monoclinic ordered Zr0.5Ti0.5Si2 (P2_1/m), (0 1 0) face, 3.6 Å slab / optB88-vdW / electronic density of states near the Fermi level (within about 0.2 eV) 0.525 states/eV per atom
orthorhombic CGe2Si3 (Imm2) / GGA-PBE / electronic density of states near the Fermi level (within about 0.2 eV) 0.082 states/eV per atom